DFT results

## PdAu2In3 (space group Cmmm)
DFT (r2SCAN) results
heat of formation: -0.27 eV atom⁻¹

## PtGe3Se2Te2 (space group C2/m, monoclinic)
DFT (PBEsol) results
heat of formation: -0.10 eV atom⁻¹

## Zn5S2SeTe2 (space group C222, orthorhombic)
DFT-LDA results
remark: doubtful: it includes the strain energy of another functional's geometry
heat of formation: -0.58 eV atom⁻¹

## AgHfGe (space group I4/mmm, tetragonal)
vdW-DF2 results
remark: doubtful: it includes the strain energy of another functional's geometry
heat of formation: -0.04 eV atom⁻¹

## PbZrO3 (space group Amm2)
r²SCAN+rVV10 results
remark: doubtful: it includes the strain energy of another functional's geometry
heat of formation: -2.82 eV atom⁻¹

## Ni4GeSi3 (space group P21)
PET-OMat-S (machine-learned potential) results
remark: doubtful: it relaxed to a cell whose proportions differ from the given one's by over 8%
heat of formation: -0.42 eV atom⁻¹

## Ta4Co7Ag (space group C2/m)
revPBE results
heat of formation: 0.01 eV atom⁻¹

## Mg3HgAg2Y3 (space group Amm2, orthorhombic)
r²SCAN+rVV10 results
remark: doubtful: it includes the strain energy of another functional's geometry
heat of formation: -0.18 eV atom⁻¹

## GeMoS3 (space group P21/m, monoclinic)
DFT (PBEsol) results
heat of formation: -0.54 eV atom⁻¹

## ReW3Se4Te4 (space group P3m1)
DFT-LDA results
remark: doubtful: it includes the strain energy of another functional's geometry
heat of formation: -0.15 eV atom⁻¹

## GdCo6Ni3As5 (space group P63/mmc)
PBE+U results
heat of formation: -0.30 eV atom⁻¹

## NbTi4N5 (space group R-3m)
PET-OMAD-S (machine-learned potential) results
heat of formation: -1.81 eV atom⁻¹

## NbBiSr2O6 (space group P4/mmm, tetragonal)
r²SCAN+rVV10 results
remark: doubtful: it includes the strain energy of another functional's geometry
heat of formation: -2.55 eV atom⁻¹

## TiBiO3 (space group R-3c, rhombohedral)
DFT (r2SCAN) results
heat of formation: -2.21 eV atom⁻¹

## AlLi2Ti (space group Fm-3m, cubic)
DFT (PBE) results
heat of formation: 0.07 eV atom⁻¹

## Pt2EuGe (space group Pnma, orthorhombic)
PBE+U results
heat of formation: -0.78 eV atom⁻¹

## NbW4GeSi9 (space group I4mm)
DFT (PBE) results
heat of formation: -0.32 eV atom⁻¹

## CuAgN (space group P-6m2, hexagonal)
DFT-LDA results
heat of formation: 0.39 eV atom⁻¹

## nevskite (bismuth monoselenide)
vdW-DF-C09 results
heat of formation: -0.35 eV atom⁻¹
measured: formation enthalpy = -46.1 kJ/mol, or -0.2389 eV/atom (298.15 K)

## Sb3Se2S (space group P-3m1, trigonal)
SCAN results
remark: doubtful: it includes the strain energy of another functional's geometry
heat of formation: 0.01 eV atom⁻¹

## GeSi3O8 (space group Cmmm)
SevenNet-0+D3(BJ) (machine-learned potential) results
heat of formation: -2.50 eV atom⁻¹

## ordered Zr0.5Ti0.5O2 (space group P21, monoclinic)
SevenNet-0 (machine-learned potential) results
heat of formation: -3.17 eV atom⁻¹
measured: ZrTiO4 (Pbcn): formation enthalpy = -2024.1 kJ/mol (298 K)

## Al5Zn4Au (space group Cm, monoclinic)
rev-vdW-DF2 results
remark: doubtful: it includes the strain energy of another functional's geometry
heat of formation: 0.01 eV atom⁻¹

## ordered Zr0.25Ti0.75Si (space group Pm, monoclinic)
PET-OMAD-S (machine-learned potential) results
heat of formation: -0.88 eV atom⁻¹